Simulation summary

Calculations on Sr2ScReO6 in Fm-3m (+2.25% biaxial strain in the (001) plane) with PW91 (remark: doubtful) yield a net magnetization of 0.11 μB per atom.
Measurements on SrO (Fm-3m) find a bulk modulus of 91 GPa (halite, 298 K, isothermal). Calculations on rock-salt SrO with LDA yield a bulk modulus of 104 GPa.
With HSE06, we obtain for a two-dimensional crystal of WSeTe (remark: doubtful) an electron affinity χ of 3.83 eV.
Calculations on MnS2 in Fd-3m, No. 227 with r2SCAN yield a net magnetization of 0.99 μB per atom.
Calculations on tetragonal LiYO2 with PBEsol (remark: doubtful) yield a harmonic average of the effective mass of holes over crystal directions of 0.905 m_e, a polycrystalline shear modulus in the Voigt-Reuss-Hill approximation of 50.63 GPa, an E_VRH of 131.0 GPa, a single-crystal elastic constant C44 of 50.23 GPa, a ν_H of 0.294 and a polycrystalline P-wave velocity of 6.402 km/s.
Calculations on ordered AlTe0.5Se0.25S0.25 in P3m1, No. 156 with GW (G0W0@PBE) yield a calculated E_g of 1.64 eV.
Calculations on TaAs in I41md, No. 109 with PBEsol yield a polycrystalline shear modulus in the Voigt-Reuss-Hill approximation of 95.95 GPa, an E_VRH of 246.6 GPa, a single-crystal elastic constant C11 of 304.9 GPa, a single-crystal elastic constant C12 of 170.1 GPa, a single-crystal elastic constant C13 of 133.6 GPa and a single-crystal elastic constant C33 of 253.7 GPa.
With PBE+D2, we obtain for ordered Sc0.25In0.5Al0.25N in Cm, No. 8 (remark: doubtful) a harmonic average of the effective mass of holes over crystal directions of 1.232 m_e.